[r2SCAN+rVV10] CsDyGeBr6 [P312]: energy offset between the first and second valence bands = 0.92 eV
[r²SCAN] Tl3Sc(BO3)2 [P-3m1]: energy offset between the first and second valence bands = 0.27 eV